{"formula": "reaction TiI4* + SiH3* → TiI3* + SiH3I* on Si/Ti-terminated C54-TiSi2(131) (axes a < b < c)", "xc": "harmonic transition-state theory on r²SCAN+rVV10//rev-vdW-DF2", "remark": "the same calculation in rev-vdW-DF2 missed its lab check on barriers; the saddle has no imaginary mode on a rigid slab", "log10 of the site-normalized forward rate constant in s⁻¹ at unit coverages, 200 °C": -4.0, "log10 of the site-normalized forward rate constant in s⁻¹ at unit coverages, 300 °C": -1.0, "log10 of the site-normalized forward rate constant in s⁻¹ at unit coverages, 400 °C": 1.1, "log₁₀(k_−1/s⁻¹), reverse step, per site with θ = 1 for each reacting adsorbate, T = 300 °C": 4.3}
{"formula": "the reaction TaI* → Ta* + I* on Si-terminated TaSi2(10-12)", "xc": "harmonic transition-state theory on rev-vdW-DF2", "remark": "this method missed its lab check on barriers; the surface itself rearranges", "log10 of the forward rate constant in s⁻¹ at 200 °C": -3.6, "log10 of the forward rate constant in s⁻¹ at 300 °C": -0.8, "log10 of the forward rate constant in s⁻¹ at 400 °C": 1.1, "log₁₀(k_−1/s⁻¹), reverse step, per site with θ = 1 for each reacting adsorbate, T = 300 °C": 8.1}
{"formula": "IrF6* dissociation to IrF5* + F* at the (211) surface of iridium", "xc": "harmonic transition-state theory on RPBE//rev-vdW-DF2", "log10 of the forward rate constant in s⁻¹ at 200 °C": 12.0, "log10 of the forward rate constant in s⁻¹ at 300 °C": 12.1, "log10 of the forward rate constant in s⁻¹ at 400 °C": 12.1, "log₁₀(k_−1/s⁻¹), reverse step, per site with θ = 1 for each reacting adsorbate, T = 300 °C": 2.3, "log10 of the reaction probability per incident gas molecule at 300 °C": 0.0}
{"formula": "reaction Mo(N(CH3)2)2(NH2)* → Mo(HN(CH3)2)(N(CH3)2)(NH)* on Mo/N-terminated β-Mo2N(001)", "xc": "harmonic transition-state theory on RPBE//rev-vdW-DF2", "log10 of the forward rate constant in s⁻¹ at 200 °C": 2.2, "log10 of the forward rate constant in s⁻¹ at 300 °C": 4.0, "log10 of the forward rate constant in s⁻¹ at 400 °C": 5.3, "log10 k_b(300 °C) in s⁻¹, backward reaction": 6.9}
{"formula": "the reaction AlClI3* → AlI3* + Cl* on Al/Ni-terminated NiAl(110)", "xc": "harmonic transition-state theory on r²SCAN+rVV10//rev-vdW-DF2", "remark": "the same calculation in rev-vdW-DF2 missed its lab check on barriers; an adsorbate has partly split; no saddle was found on the path", "log10 of the forward rate constant in s⁻¹ at 200 °C": 6.0, "log10 of the forward rate constant in s⁻¹ at 300 °C": 7.4, "log10 of the forward rate constant in s⁻¹ at 400 °C": 8.3}
{"formula": "reaction MoH2Cp2* → MoH2(cyclo[CCHCHCHCH])(Cp)* + H* on Si-terminated hexagonal MoSi2(10-11)", "xc": "harmonic transition-state theory on RPBE//rev-vdW-DF2", "log10 of the forward rate constant in s⁻¹ at 200 °C": -0.4, "log10 of the forward rate constant in s⁻¹ at 300 °C": 1.7, "log10 of the forward rate constant in s⁻¹ at 400 °C": 3.3, "log₁₀(k_−1/s⁻¹), reverse step, per site with θ = 1 for each reacting adsorbate, T = 300 °C": -6.7, "log10 of the reaction probability per incident gas molecule at 300 °C": -16.0}
{"formula": "decomposition of adsorbed Al(CH3)3Cl to adsorbed Al(CH3)2Cl and adsorbed CH3 on the Rh(211) surface", "xc": "harmonic transition-state theory on r²SCAN+rVV10//rev-vdW-DF2", "remark": "the same calculation in rev-vdW-DF2 missed its lab check on barriers; a pose with a barely broken bond is lower; the slab's lower magnetic state isn't used", "log10 of the forward rate constant in s⁻¹ at 200 °C": 11.4, "log10 of the forward rate constant in s⁻¹ at 300 °C": 11.8, "log10 of the forward rate constant in s⁻¹ at 400 °C": 12.0}
{"formula": "the reaction Ru(dmbd)(CO)3* → Ru(CH3C(CH)C(CH2)CH3)(CO)3* + H* on Ru(0001) precovered with 7.5 H per nm²", "case": "1.59 nm² cell, dmbd: 2,3-dimethylbutadiene", "xc": "harmonic transition-state theory on RPBE//rev-vdW-DF2", "remark": "a ligand is bound by another atom than usual; DFT didn't follow the whole path; may be too fast, as any rise to the separated fragments isn't counted", "log10 of the forward rate constant in s⁻¹ at 200 °C": 7.5, "log10 of the forward rate constant in s⁻¹ at 300 °C": 8.6, "log10 of the forward rate constant in s⁻¹ at 400 °C": 9.4}
{"formula": "the reaction PH2* → PH* + H* on Co(0001)", "xc": "harmonic transition-state theory on r²SCAN+rVV10//rev-vdW-DF2", "remark": "the same calculation in rev-vdW-DF2 missed its lab check on barriers; the saddle is mainly another motion than the bond's breaking", "log10 of the forward rate constant in s⁻¹ at 200 °C": 10.8, "log10 of the forward rate constant in s⁻¹ at 300 °C": 11.2, "log10 of the forward rate constant in s⁻¹ at 400 °C": 11.4, "log₁₀(k_−1/s⁻¹), reverse step, per site with θ = 1 for each reacting adsorbate, T = 300 °C": 8.3}
{"formula": "reaction Co(EtCp)2* → Co(EtCp)* + (EtCp)* on Al/Co-terminated CoAl(110)", "xc": "harmonic transition-state theory on rev-vdW-DF2", "remark": "this method missed its lab check on barriers; DFT didn't follow the whole path", "log10 of the forward rate constant in s⁻¹ at 200 °C": 1.4, "log10 of the forward rate constant in s⁻¹ at 300 °C": 3.4, "log10 of the forward rate constant in s⁻¹ at 400 °C": 4.9, "log₁₀(k_−1/s⁻¹), reverse step, per site with θ = 1 for each reacting adsorbate, T = 300 °C": -9.3, "log10 of the reaction probability per incident gas molecule at 300 °C": -1.2}
{"formula": "SiCl4* dissociation to SiCl3* + Cl* at the (110) surface of tungsten", "xc": "harmonic transition-state theory on optB88-vdW//rev-vdW-DF2", "remark": "the same calculation in rev-vdW-DF2 missed its lab check on barriers; the saddle is mainly another motion than the bond's breaking", "log10 of the forward rate constant in s⁻¹ at 200 °C": 11.3, "log10 of the forward rate constant in s⁻¹ at 300 °C": 11.5, "log10 of the forward rate constant in s⁻¹ at 400 °C": 11.6, "log₁₀(k_−1/s⁻¹), reverse step, per site with θ = 1 for each reacting adsorbate, T = 300 °C": -10.8, "log10 of the reaction probability per incident gas molecule at 300 °C": -0.1}
{"formula": "dissociation of adsorbed C2H4 into adsorbed CH2CH and an adsorbed H atom on Al-terminated γ-TiAl(110)", "xc": "harmonic transition-state theory on rev-vdW-DF2", "remark": "this method missed its lab check on barriers", "log10 of the forward rate constant in s⁻¹ at 200 °C": 10.7, "log10 of the forward rate constant in s⁻¹ at 300 °C": 11.1, "log10 of the forward rate constant in s⁻¹ at 400 °C": 11.4, "log₁₀(k_−1/s⁻¹), reverse step, per site with θ = 1 for each reacting adsorbate, T = 300 °C": 3.7, "log10 of the reaction probability per incident gas molecule at 300 °C": -3.3}
{"formula": "SiH4* + Br* -> SiH3* + HBr* step on the Si-terminated tetragonal WSi2(112) slab", "xc": "harmonic transition-state theory on rev-vdW-DF2", "remark": "this method missed its lab check on barriers", "log10 of the site-normalized forward rate constant in s⁻¹ at unit coverages, 200 °C": -2.0, "log10 of the site-normalized forward rate constant in s⁻¹ at unit coverages, 300 °C": 0.3, "log10 of the site-normalized forward rate constant in s⁻¹ at unit coverages, 400 °C": 2.0, "log₁₀(k_−1/s⁻¹), reverse step, per site with θ = 1 for each reacting adsorbate, T = 300 °C": 6.8}
{"formula": "the reaction Al(C2H5)2* + RuF5* → Al(C2H5)2F* + RuF4* on Al-terminated RuAl(100)", "xc": "harmonic transition-state theory on r²SCAN+rVV10//rev-vdW-DF2", "remark": "the same calculation in rev-vdW-DF2 missed its lab check on barriers; a lower minimum lies just before the saddle", "log10 of the site-normalized forward rate constant in s⁻¹ at unit coverages, 200 °C": 9.8, "log10 of the site-normalized forward rate constant in s⁻¹ at unit coverages, 300 °C": 10.5, "log10 of the site-normalized forward rate constant in s⁻¹ at unit coverages, 400 °C": 11.0}
{"formula": "SiHCl3* dissociation to SiHCl2* + Cl* at the (110) surface of molybdenum", "xc": "harmonic transition-state theory on optB88-vdW//rev-vdW-DF2", "remark": "the same calculation in rev-vdW-DF2 missed its lab check on barriers; the path may rise further; it probably has a faster way to split; only an estimate, as no saddle converged; further bonds break past the saddle", "log10 of the forward rate constant in s⁻¹ at 200 °C": 11.0, "log10 of the forward rate constant in s⁻¹ at 300 °C": 11.2, "log10 of the forward rate constant in s⁻¹ at 400 °C": 11.4, "log₁₀(k_−1/s⁻¹), reverse step, per site with θ = 1 for each reacting adsorbate, T = 300 °C": -12.4, "log10 of the reaction probability per incident gas molecule at 300 °C": -0.1}
{"formula": "surface decomposition of Al(C2H5)I* to Al(C2H5)* + I* on the Al termination of θ-CuAl2(001)", "xc": "harmonic transition-state theory on rev-vdW-DF2", "remark": "this method missed its lab check on barriers; the saddle has no imaginary mode on a rigid slab", "log10 of the forward rate constant in s⁻¹ at 200 °C": 9.7, "log10 of the forward rate constant in s⁻¹ at 300 °C": 10.2, "log10 of the forward rate constant in s⁻¹ at 400 °C": 10.6, "log₁₀(k_−1/s⁻¹), reverse step, per site with θ = 1 for each reacting adsorbate, T = 300 °C": 11.0}
{"formula": "SiBrCl3* → SiBrCl2* + Cl* on Si-terminated TiSi(210) (b < c < a)", "xc": "harmonic transition-state theory on RPBE//rev-vdW-DF2", "remark": "the reactant is unbound in this method, so this means little", "log10 of the forward rate constant in s⁻¹ at 200 °C": 6.2, "log10 of the forward rate constant in s⁻¹ at 300 °C": 7.3, "log10 of the forward rate constant in s⁻¹ at 400 °C": 8.0}
{"formula": "reaction Sc(MeCp)3* + H* → Sc(MeCp)2* + MeCpH* on Al/Sc-terminated Al3Sc(111)", "case": "MeCpH: 1-methylcyclopentadiene", "xc": "harmonic transition-state theory on r²SCAN+rVV10//rev-vdW-DF2", "remark": "the same calculation in rev-vdW-DF2 missed its lab check on barriers; the saddle is only one stage's, and another may be higher; DFT didn't follow the whole path", "log10 of the site-normalized forward rate constant in s⁻¹ at unit coverages, 200 °C": -1.7, "log10 of the site-normalized forward rate constant in s⁻¹ at unit coverages, 300 °C": 0.9, "log10 of the site-normalized forward rate constant in s⁻¹ at unit coverages, 400 °C": 2.7, "log₁₀(k_−1/s⁻¹), reverse step, per site with θ = 1 for each reacting adsorbate, T = 300 °C": 2.3}
{"formula": "formation of CH3NH* and H* from adsorbed CH3NH2 on (010)-oriented ScSi with Sc/Si surface termination (Miller indices for c < a < b)", "xc": "harmonic transition-state theory on r²SCAN+rVV10//rev-vdW-DF2", "remark": "the same calculation in rev-vdW-DF2 missed its lab check on barriers; the program warned about an electronic state", "log10 of the forward rate constant in s⁻¹ at 200 °C": 3.3, "log10 of the forward rate constant in s⁻¹ at 300 °C": 4.8, "log10 of the forward rate constant in s⁻¹ at 400 °C": 5.9}
{"formula": "surface step SiH3OC(CH3)(CHC(CH3)(O))* → acac* + SiH3* on the Co/Si-terminated CoSi(100) surface", "case": "acac: acetylacetonate", "xc": "harmonic transition-state theory on RPBE//rev-vdW-DF2", "remark": "a lower, chelated state may have been missed; it probably has a faster way to split", "log10 of the forward rate constant in s⁻¹ at 200 °C": 1.1, "log10 of the forward rate constant in s⁻¹ at 300 °C": 3.1, "log10 of the forward rate constant in s⁻¹ at 400 °C": 4.5}
{"formula": "SiF3N(CH3)2* → SiF2N(CH3)2* + F* step on the Si-terminated IrSi(011) slab (axes b < a < c)", "xc": "harmonic transition-state theory on RPBE//rev-vdW-DF2", "remark": "the saddle is mainly another motion than the bond's breaking; the reactant is unbound in this method, so this means little", "log10 of the forward rate constant in s⁻¹ at 200 °C": 9.0, "log10 of the forward rate constant in s⁻¹ at 300 °C": 9.5, "log10 of the forward rate constant in s⁻¹ at 400 °C": 9.9}
{"formula": "the reaction CH3C(CH3)CH3* → CH3C(CH2)CH3* + H* on N/Ti-terminated TiN(100)", "xc": "harmonic transition-state theory on optB88-vdW//rev-vdW-DF2", "remark": "the same calculation in rev-vdW-DF2 missed its lab check on barriers; a much lower path may exist", "log10 of the forward rate constant in s⁻¹ at 200 °C": 1.1, "log10 of the forward rate constant in s⁻¹ at 300 °C": 3.4, "log10 of the forward rate constant in s⁻¹ at 400 °C": 5.1, "log₁₀(k_−1/s⁻¹), reverse step, per site with θ = 1 for each reacting adsorbate, T = 300 °C": 6.2}
{"formula": "surface reaction CH3CH2CH3_ads → CH3CHCH3_ads + H_ads on NiSi(111), Ni/Si termination", "xc": "harmonic transition-state theory on RPBE//rev-vdW-DF2", "remark": "the reactant is unbound in this method, so this means little", "log10 of the forward rate constant in s⁻¹ at 200 °C": -1.3, "log10 of the forward rate constant in s⁻¹ at 300 °C": 1.0, "log10 of the forward rate constant in s⁻¹ at 400 °C": 2.7}
{"formula": "surface reaction H2O_ads → OH_ads + H_ads on RhAl(110), Al/Rh termination", "xc": "harmonic transition-state theory on r²SCAN+rVV10//rev-vdW-DF2", "remark": "the same calculation in rev-vdW-DF2 missed its lab check on barriers", "log10 of the forward rate constant in s⁻¹ at 200 °C": 8.0, "log10 of the forward rate constant in s⁻¹ at 300 °C": 8.7, "log10 of the forward rate constant in s⁻¹ at 400 °C": 9.2, "log₁₀(k_−1/s⁻¹), reverse step, per site with θ = 1 for each reacting adsorbate, T = 300 °C": 1.8, "log10 of the reaction probability per incident gas molecule at 300 °C": -1.6}
{"formula": "reaction Ta((CH3)3CN)(N(CH3)2)(NH2)* → Ta((CH3)3CN)(N(CH3)2)* + NH2* on N-terminated ε-TaN(10-11)", "xc": "harmonic transition-state theory on rev-vdW-DF2", "remark": "this method missed its lab check on barriers", "log10 of the forward rate constant in s⁻¹ at 200 °C": 3.3, "log10 of the forward rate constant in s⁻¹ at 300 °C": 5.0, "log10 of the forward rate constant in s⁻¹ at 400 °C": 6.3, "log₁₀(k_−1/s⁻¹), reverse step, per site with θ = 1 for each reacting adsorbate, T = 300 °C": 3.1}
{"formula": "CH3CH(CH2)NCHCNC* ⟶ CH3C(CH2)NCHCNC* + H* at the Ni-terminated (100) facet of δ-phase Ni2Si (lattice constants b < a < c)", "xc": "harmonic transition-state theory on optB88-vdW//rev-vdW-DF2", "remark": "the same calculation in rev-vdW-DF2 missed its lab check on barriers", "log10 of the forward rate constant in s⁻¹ at 200 °C": 4.4, "log10 of the forward rate constant in s⁻¹ at 300 °C": 5.9, "log10 of the forward rate constant in s⁻¹ at 400 °C": 6.9, "log₁₀(k_−1/s⁻¹), reverse step, per site with θ = 1 for each reacting adsorbate, T = 300 °C": 4.7}
{"formula": "elementary step *SiCl2OC(CH3)(CHC(CH3)(O)) → *SiClOC(CH3)(CHC(CH3)(O)) + *Cl on the Si termination of RhSi(011) (structure type MnP, cell axes b < a < c)", "xc": "harmonic transition-state theory on rev-vdW-DF2", "remark": "this method missed its lab check on barriers", "log10 of the forward rate constant in s⁻¹ at 200 °C": 10.8, "log10 of the forward rate constant in s⁻¹ at 300 °C": 11.2, "log10 of the forward rate constant in s⁻¹ at 400 °C": 11.4, "log₁₀(k_−1/s⁻¹), reverse step, per site with θ = 1 for each reacting adsorbate, T = 300 °C": 5.5}
{"formula": "cleavage of chlorine from surface-bound SiH2Cl, with SiH2 and Cl both staying adsorbed, on NiSi2(111) terminated by silicon", "xc": "harmonic transition-state theory on rev-vdW-DF2", "remark": "this method missed its lab check on barriers", "log10 of the forward rate constant in s⁻¹ at 200 °C": 5.5, "log10 of the forward rate constant in s⁻¹ at 300 °C": 6.6, "log10 of the forward rate constant in s⁻¹ at 400 °C": 7.4, "log₁₀(k_−1/s⁻¹), reverse step, per site with θ = 1 for each reacting adsorbate, T = 300 °C": 5.8}
{"formula": "bond-breaking step that turns adsorbed SiHCH₃ into adsorbed SiCH₃ plus hydrogen adatom on Co/Si-terminated CoSi₂(110)", "xc": "harmonic transition-state theory on optB88-vdW//rev-vdW-DF2", "remark": "the same calculation in rev-vdW-DF2 missed its lab check on barriers", "log10 of the forward rate constant in s⁻¹ at 200 °C": 11.9, "log10 of the forward rate constant in s⁻¹ at 300 °C": 12.1, "log10 of the forward rate constant in s⁻¹ at 400 °C": 12.3, "log₁₀(k_−1/s⁻¹), reverse step, per site with θ = 1 for each reacting adsorbate, T = 300 °C": 9.5}